Simulation summary

With HSE06 on r²SCAN geometries, we obtain for an H atom (of a hydroxyl; nearest O at 1.001 and 1.74 Å; its O has Ga at 1.88 Å (which has 4 O), In at 2.24 Å (6 O), Zn at 2.25 Å (5 O)) at interstitial H (charge +1; as a hydroxyl; nearest metals Ga at 2.3 Å, Ga at 2.7 Å, Zn at 2.7 Å, In at 2.8 Å and Zn at 3.0 Å) in amorphous InGaZnO4 (cooled at 270 K/ps) (remark: such values missed their lab check, which had only other elements; a learned potential made the glass) a ²H quadrupole coupling constant C_Q of 0.195 MHz and an asymmetry η_Q of the quadrupole coupling tensor of 0.10.